Computed values

crystal	symmetry	system	method	remark	result
the gas-phase dissociative electron attachment e⁻ + InEt2Cl → InEtCl + C2H5⁻	-	-	r2SCAN-D4//ωB97X-D3(BJ)	not checked against measurements	thermodynamic energy threshold E_thr at 0 K 2.50 eV
p(2×2) asymmetric-dimer reconstruction of clean Ge(100)	-	Cl atom (in Cl3Hf; bonded to Hf; Cl-Hf 2.30 Å) of the adsorbed product of the step HfCl4 → HfCl3* + Cl*, coverage 0.78 per nm²	HSE06 ΔSCF on r2SCAN+rVV10 geometries	not checked against measurements; the product may have lower forms; less sure, as electrons probably drifted into a level that the hole pulls down	ΔEB(Cl 2p3/2) relative to Hf-bonded Cl in HfCl4 gas -1.83 eV
amorphous InGaZnO4	-	O atom (bonded to 2 In and 1 Ga; to 2 In, 1 Ga and 1 Zn without the defect; 3.75 Å from the defect) at interstitial H (charge -1; as H on metal; nearest metals Ga at 1.6 Å, Zn at 2.0 Å, Ga at 2.8 Å, In at 3.0 Å and Ga at 3.3 Å)	HSE06 on r2SCAN geometries	such values missed their lab check; a learned potential made the glass; usually not the lowest form at this charge; includes a lasting rearrangement of the glass	oxygen-17 quadrupolar coupling C_Q 5.14 MHz
ZrAl3	I4/mmm, no. 139	0.2 at.% excess Al, D023 structure	r2SCAN + dilute-defect thermodynamics	this method missed its lab check on diffusion in compounds; a lower path may exist	Q_eff ∥ c (300 °C, Al antisite-vacancy pair, formation + migration) 5.03 eV; effective activation energy for divacancy-mediated diffusion along the c axis at 300 °C (formation + migration) 4.97 eV; Q_eff (Al interstitial, ∥ c, 300 °C), formation plus migration 3.15 eV; Q_eff (Zr interstitial, ∥ c, 300 °C), formation plus migration 9.79 eV
Si substitution for Cu at the (112)[1-10] symmetric tilt GB in CuAl2 (θ phase)	-	one solute atom per 0.83 nm²	RPBE	not checked against measurements	E_seg at the most stable segregation site, relative to a substitutional site in bulk CuAl2 (negative if bound) 0.23 eV
c-Si	-	iron-indium pair (Fe(i)–In(Si)), charge +1, spin 2, about Cs symmetry, nucleus: Si with 4 Si at 2.34 to 2.35 Å, 4.83 Å from the atom with the most spin	HSE06	-	atomic spin population (Voronoi partitioning) 0.022 electrons; s contribution to the site's PAW-sphere spin magnetisation 0.002 electrons; local p-channel spin population (PAW-sphere projection) 0.010 electrons; d contribution to the site's PAW-sphere spin magnetisation 0.001 electrons
CaSi2	R-3m, no. 166	calcium vacancy	RPBE	the same calculation in r2SCAN missed its lab check on diffusion in compounds	E_f,eff (300 °C, stoichiometric composition) 0.81 eV
iPr-dad adsorbed on Ni(111)	-	iPr-dad: 1,4-diisopropyl-1,4-diazabutadiene	RPBE//rev-vdW-DF2	the same calculation in rev-vdW-DF2 missed its lab check	E_ads (negative if bound) -0.09 eV; ΔE_form with CH4, NH3 and H2 gases as the energy reference 9.51 eV
α-Al2O3	-	interstitial rhodium, net spin 1 μB at charge +2 and 2 μB at charge +1	DD-r2SCAN	such values missed their lab check	free-to-bound emission linewidth at 0 K (electron capture in charge state +2) 0.91 eV; spectral width of the emission at T = 0 K (h⁺ capture, initial q = +1) 0.77 eV
AlH(CH3)2Cl adsorbed on Al/Rh-terminated RhAl(110)	-	-	rev-vdW-DF2	a bond is so stretched that an adsorbate may be little more than its pieces; some starts fell apart, so it may be short-lived	r(Al–Cl) within the adsorbate 2.30 Å
Ru(0001) (clean surface)	-	F atom (bonded to 3 Ru of the surface; one of 3 alike) of reacted SF6 (split into F3S (on Ru) and 3 × F (on Ru)), coverage 0.99 per nm²	PBEsol ΔSCF on r2SCAN+rVV10 geometries	not checked against measurements; other products may be lower	F 1s XPS chemical shift referenced to F bonded to S in the free SF6 molecule after addition of the adsorbate-free surface's work function -6.34 eV
α-Ga2O3	-	chlorine-on-oxygen substitution	r2SCAN with HSE06 band edges	this method missed its lab check	most positive stable charge 1 e; minimum stable charge q_min 0.00 e
reaction of Rh(acac)2* with H* to form Rh(acac)* and Hacac* on the Rh(211) surface	-	Hacac: acetylacetone (enol), acac: acetylacetonate	harmonic transition-state theory on optB88-vdW//rev-vdW-DF2	the same calculation in rev-vdW-DF2 missed its lab check on barriers; only an estimate, as no saddle converged	base-10 logarithm of the per-site forward rate constant in s⁻¹ at 200 °C and unit coverages -4.9; base-10 logarithm of the per-site forward rate constant in s⁻¹ at 300 °C and unit coverages -1.9; base-10 logarithm of the per-site forward rate constant in s⁻¹ at 400 °C and unit coverages 0.3; log10(k_rev/s⁻¹) at 300 °C, per site at unit coverages -0.9
the reaction MoO2(NH2)* → MoO(NH2)* + O* on Mo/N-terminated β-Mo2N(001)	-	-	r2SCAN+rVV10//rev-vdW-DF2	the same calculation in rev-vdW-DF2 missed its lab check	intrinsic activation energy of the surface step, from the adsorbed reactant 0.95 eV
Nb	Im-3m, no. 229	interstitial phosphorus	RPBE	not checked against measurements	site energy of P relative to its most favourable site, E_f − E_f,min 0.72 eV
Mo(110) + 0.5 ML O (2×1, 3-fold hollow) + 14.3 F(ads) per nm²	-	1.12 nm² cell	r2SCAN+rVV10	a rebuilt layer, which a real surface needn't reach	average Bader atomic charge before the modification, for lifted surface Mo bonded to 3 of the added F 0.62 e; Bader charge after modification (mean), lifted surface Mo bonded to 3 added F 1.42 e; mean Mo–Mo back-bond length before modification (intact bonds, lifted surface Mo bonded to 3 added F) 2.766 Å; ⟨d_Mo–Mo⟩ of intact back bonds on the modified surface (lifted surface Mo bearing 3 added F) 2.665 Å
OH- and H-covered GaAs(110), each outermost Ga bearing one OH and each outermost As one H	-	reaction O-H* + MoO2Cl2 → O-MoO2Cl* + HCl (first ligand exchange), 1.35 nm² cell	rev-vdW-DF2//r2SCAN+rVV10	r2SCAN+rVV10 missed its lab check on barriers	forward reaction barrier from the adsorbed state 0.64 eV; ΔE‡ measured from the infinitely separated reactants -0.46 eV; backward barrier from the adsorbed products 0.08 eV; overall activation energy, largest rise from any state to a later one, with desorption included 0.75 eV
methylated a-SiO2 (SiOCH model) with 2.8 Si-CH3 and 1.4 OH per nm²	-	reaction O-H* + Mo(NMe2)4 → O-Mo(NMe2)3* + HNMe2 (Mo(NMe2)4 = tetrakis(dimethylamido)molybdenum), 1.45 nm² cell, gas at 10 Pa	transition-state theory on ωB97M-V//r2SCAN+rVV10	r2SCAN+rVV10 missed its lab check on sticking probabilities; its electronic state is in doubt; one patch of a glass that a learned potential made; the slab may have a lower form	log₁₀ of the net reaction rate per surface site (s⁻¹) at 150 °C, side reactions ignored 4.2; log₁₀ of the net reaction rate per surface site (s⁻¹) at 250 °C, side reactions ignored 4.1; log₁₀ of the net reaction rate per surface site (s⁻¹) at 350 °C, side reactions ignored 3.7; log₁₀ of the net reaction rate per surface site (s⁻¹) at 450 °C, side reactions ignored 3.0
Al at the Σ9 (221)[1-10] symmetric tilt grain boundary in fcc Cu	-	one solute atom per 0.77 nm²	r2SCAN	not checked against measurements	FS segregation energy with the solute in its most stable site on either fracture surface, substitutional site in bulk Cu as zero (negative = bound) -0.15 eV
vacuum-separated HfO2 (001) slab containing 6 cation layers and constructed from the monoclinic structure (space group P21/c)	-	2×1 cell, bare, doped with 2 La for Hf and 1 O vacancy per 53 Å² cell, dopants in the middle layers	r2SCAN on r2SCAN+rVV10 geometries	not checked against measurements; the doped film is only metastable	La dopant formation energy with hexagonal La2O3 as source and monoclinic HfO2 as sink 1.021 eV per La; magnitude of the change in the vacuum-level step ΔE_vac due to doping 0.61 eV
hexagonal GaN	-	vacancy-vacancy pair (V(N)–V(Ga)), charge -1, spin 1/2, about C1 symmetry, nucleus: Ga with 4 N at 1.92 to 1.96 Å, 1.92 Å from the atom with the most spin, the lower in isotropic coupling's size of 2 such	DD-PBE0 on HSE06 geometries	the isotropic part lacks core polarization	Fermi contact term for ⁶⁹Ga -96.2 MHz; ⁶⁹Ga anisotropic hyperfine parameter b (A∥ = a + 2b) 0.83 MHz
the gas-phase dissociative ionization e⁻ + GaF2(NH2) → GaF2 + NH2⁺ + 2 e⁻	-	-	CCSD(T)//ωB97X-D3(BJ)	not checked against measurements	thermodynamic energy threshold E_thr at 0 K 14.94 eV
Ge-doped InGaZnO4 (R3m, 25% of In sites substituted, 3.1×10²¹ cm⁻³)	-	crystal with Ga and Zn in separate layers, periodic array of neutral dopants, at the undoped r2SCAN lattice, no spin-orbit coupling	TASK on r2SCAN geometries	the same calculation in HSE06 missed its lab check	calculated carrier-induced bandgap shift at matched electron density (undoped host, uniform neutralising background) -0.074 eV; absorption-edge upshift ΔE (undoped host + jellium, same electron concentration n) 1.866 eV; Drude effective mass of the pure host with as many conduction electrons on a homogeneous positive background 0.649 m_0; unscreened plasma energy ħω_p of the undoped host at the same electron density in jellium 2.55 eV
zinc-blende BP	F-43m, no. 216	chromium-on-boron substitution, neutral, 3 unpaired electrons, 1e20 defects/cm³	HSE06 (partly with r2SCAN force constants) + T-matrix and Boltzmann transport	the same calculation in r2SCAN missed its lab check; leaves out scattering by the defect's spin or reorientation; rough, as its electronic state depends on the k-points; rough, as an atom is too loosely held to be harmonic	lattice thermal conductivity κL at 200 K 91.9 W/(m K); lattice thermal conductivity κL at 400 K 77.6 W/(m K); lattice thermal conductivity κL at 600 K 64.1 W/(m K)
wurtzite Al0.67Sc0.33N with 12.5% Y on the cation sublattice	-	stress-free, one quasi-random Al26Sc16Y6N48 cell	r2SCAN+rVV10	-	volume per cation site 24.56 Å³; unit-cell c/a ratio 1.485; mean u parameter 0.4056
gas-phase electron–AsOCl3 collision process yielding the AsCl3⁺ fragment ion, a neutral O atom and 2 free electrons	-	-	ωB97M-V//ωB97X-D3(BJ)	not checked against measurements	thermodynamic energy threshold E_thr at 0 K 13.23 eV
one W atom filling a single Sc vacancy 4.9 Å beneath the Al/Sc-terminated (111) facet of Al3Sc	-	-	RPBE on rescaled rev-vdW-DF2 geometries	the same calculation in rev-vdW-DF2 missed its lab check on pure metals	energy to replace one scandium atom with tungsten using the elemental solids as reservoirs 1.92 eV
gaseous MoCp2H	-	name: bis(cyclopentadienyl)hydridomolybdenum	ωB97M-V//ωB97X-D3(BJ)	-	proportion of Mo 4d character in the vertically ionised molecular orbital 77 %; proportion of C 2p character in the vertically ionised molecular orbital 22 %; hole-orbital RMS radius (vertical ionisation) 1.6 Å
the gas-phase reaction Mo(cyclo[CH2CHCHCHCHCHCH])(CO)2 + Si(OH)2(OSiH3)2 → MoH(cyclo[CH2CHCHCHCHCHCH])(OSi(OH)(OSiH3)2)(CO)2	-	second reactant: a molecular model of a geminal silanol; surface modeled: silica	ωB97M-V//ωB97X-D3(BJ)	not checked against measurements	enthalpy of the singlet transition state relative to the separated reactants at 298 K -7.4 kJ mol⁻¹
gas-phase dissociation HfCl2(OMe)2⁻ → HfCl2(OMe) + OCH3⁻	-	-	ωB97M-V//ωB97X-D3(BJ)	not checked against measurements	dissociation energy at 0 K 3.90 eV
Al on Hf's site in a stack of orthorhombic Hf0.5Zr0.5O2 between TiN(111) electrodes	-	7.7 Å from the electrode's outer plane at interface 2, in the orthorhombic Hf0.5Zr0.5O2, at a site bonded to 7 O, 6.3×10¹³ per cm²	HSE06	one site in one model; run without spin; a hybrid's energy for a metal is a doubtful reference; not checked against measurements	formation energy at the Fermi level of the electrode, with fcc Al and hcp Hf as reservoirs 1.63 eV
adsorbed CF2 on fluorinated monoclinic-phase HfO2(001) with a bridging F density of 7.6 nm⁻²	-	coverage 0.95 per nm², intact	r2SCAN+rVV10	one of several forms of this termination; the surface is metastable, as it has a lower form; at best metastable, as a reacted form is lower in r2SCAN+rVV10	E_def,surf 0.68 eV; adsorbate strain energy (distortion/interaction analysis) 0.10 eV; interaction energy between the distorted adsorbate and distorted surface -2.10 eV; nonlocal dispersion contribution to the adsorption energy -0.20 eV; zero-point energy change upon adsorption (ΔZPE) 0.10 eV; highest normal-mode wavenumber of the adsorbate in the harmonic approximation 1194 cm⁻¹